{"compound": "LaY₂Pd₉", "space_group": "P4/mmm", "method": "r2SCAN", "V/N [Å^3/atom]": 17.6}
{"compound": "NbNiIr₂", "space_group": "P4/mmm", "method": "r2SCAN", "interband ε2 at 0.5 eV": 28, "interband ε2 at 0.75 eV": 32, "interband ε2 at 1 eV": 33, "interband ε2 at 1.25 eV": 35, "interband ε2 at 1.5 eV": 41, "interband ε2 at 2 eV": 47}
{"compound": "Co₃Pd₂Ga₈", "space_group": "Cmmm", "method": "r2SCAN", "V/N [Å^3/atom]": 14.8}
{"compound": "K₂NaAg₃(CN)₆", "space_group": "P-31m", "method": "r2SCAN", "conduction-band effective mass parallel to the ab plane [m_0]": 0.48, "electron effective mass me* along the c direction [m_0]": 2.8}
{"compound": "Ca₂ZnRhO₆", "space_group": "P2₁/c", "method": "r2SCAN", "mean Bader atomic volume of calcium [Å3]": 11.2, "mean Bader atomic volume of zinc [Å3]": 8.3, "mean Bader atomic volume of rhodium [Å3]": 9.6, "mean Bader atomic volume of oxygen [Å3]": 12.3}
{"compound": "MnRh₅Ga₄", "space_group": "P4/mmm", "method": "r2SCAN", "reflectance at a wavelength of 450 nm [%]": 47, "reflectance at a wavelength of 550 nm [%]": 50, "reflectance at a wavelength of 633 nm [%]": 50, "reflectance at a wavelength of 650 nm [%]": 50}
{"compound": "IrPt₂Ga₈", "space_group": "C2/m", "method": "r2SCAN", "real part of the dielectric function at 633 nm": 1.8, "imaginary part of the dielectric constant at a wavelength of 633 nm": 19}
{"compound": "K₃Ca₂PaS₆", "space_group": "C2/m", "method": "r²SCAN+rVV10", "mean Bader atomic volume of potassium [Å3]": 20.9, "mean Bader atomic volume of calcium [Å3]": 13.5, "mean Bader atomic volume of protactinium [Å3]": 18.7, "mean Bader atomic volume of sulfur [Å3]": 34.1}
{"compound": "La₁₀In₃Sb₃", "space_group": "P-62m", "method": "r2SCAN", "mean Bader atomic volume of lanthanum [Å3]": 29.3, "mean Bader atomic volume of indium [Å3]": 43.2, "mean Bader atomic volume of antimony [Å3]": 41.7}
{"compound": "ScNbNi₂Sn₂", "space_group": "R3m", "method": "r2SCAN", "calculated smallest direct gap [eV]": 1.10, "calculated Eg^SOC [eV]": 0.50}
{"compound": "ordered Hf₀.₅Ti₀.₅In", "space_group": "P4/mmm", "method": "r2SCAN", "N_5d(EF) of Hf in states/(eV·Hf atom)": 0.84, "N_3d(EF) of Ti in states/(eV·Ti atom)": 1.07, "N_5s(EF) of In in states/(eV·In atom)": 0.011, "N_5p(EF) of In in states/(eV·In atom)": 0.15}
{"compound": "Bi₂ZnS₄", "space_group": "Fd-3m", "method": "r²SCAN+rVV10", "EFG asymmetry (S)": 0.00, "magnitude of the S quadrupole coupling constant [MHz]": 9.82, "highest nuclear quadrupole resonance frequency of sulfur [MHz]": 4.91}
{"compound": "Rh₈Zn", "space_group": "I4/mmm", "method": "r2SCAN", "remark": "metallic, and in good metals electrons carry most of the heat", "K/G": 2.04, "longitudinal sound velocity [km s⁻¹]": 5.83, "shear wave velocity [km s⁻¹]": 3.17, "mean sound velocity vm [km s⁻¹]": 3.54, "ΘD [K]": 440, "lower limit of lattice thermal conductivity [W/mK]": 1.2}
{"compound": "La₈CoNiRu₂", "space_group": "P2/m", "method": "r2SCAN", "5d-projected electron count per La site in the occupied bands": 2.1, "centre of gravity of the occupied La 5d states with respect to the Fermi energy [eV]": -1.70, "4f-projected electron count per La site in the occupied bands": 0.2, "centre of gravity of the occupied La 4f states with respect to the Fermi energy [eV]": -1.69, "3d-projected electron count per Co site in the occupied bands": 8.0, "centre of gravity of the occupied Co 3d states with respect to the Fermi energy [eV]": -1.65}
{"compound": "Ba₆ZnIn₅", "space_group": "Cmmm", "method": "r2SCAN", "Ba–Zn nearest-neighbor distance [angstrom]": 3.62, "Ba–In nearest-neighbor distance [angstrom]": 3.63}
{"compound": "strontium pyroantimonate", "space_group": "Imma", "method": "r2SCAN", "conduction-band effective mass along b [m_0]": 0.32, "electron effective mass me* along the a direction [m_0]": 0.35, "electron effective mass me* along the c direction [m_0]": 0.36}